Calculated properties

Ta<sub>2</sub>Nb (P-3m1), (10-10) slab, 4.0 Å thin film / DFT-PBEsol / surface energy per unit area 2.95 J/m2
Zr3Pd4P4 (Immm), S substituting for P (8-fold site), 1 in 12 / DFT-PBEsol / substitutional energy 0.16 eV
TiAl7 (Fm-3m), neutral Al-on-Ti antisite, 32-atom cell / DFT-r2SCAN / average outward displacement of the defect's nearest neighbors 0.014 angstrom / maximum change in position of a host atom 0.018 angstrom
ordered Mg<sub>0.6</sub>Hg<sub>0.4</sub>Se (I-4m2), (100) slab, 8.5 Å thin film / MS1 (remark: doubtful: it includes the strain energy of another functional's geometry) / surface energy per unit area 0.33 J/m2
Li4SrAs2 (R-3m) / HISS / calculated bandgap energy 1.75 eV
GaMoO4F (P4/nmm) / HSEsol / calculated bandgap energy 4.40 eV
Fr<sub>2</sub>Zn<sub>2</sub>Te<sub>3</sub> (C2/m) / HSE12s / calculated smallest valence-to-conduction band gap at the same k-point 1.381 eV
ScNbCo<sub>2</sub>Sb<sub>2</sub> (Pmn2<sub>1</sub>), (010) slab, 8.4 Å thin film / SOGGA / CBM depth below vacuum 4.20 eV